Simulation summary

With HSE06, we obtain for KSn2AsBr2 (11-20) (No. 187) (film 6.3 angstroms in thickness) an EA of 4.03 eV.
Calculations on the (11-20) surface of Ga5P3As2 (R3m) (4.0 Å film) with PBE yield an EA of 3.67 eV.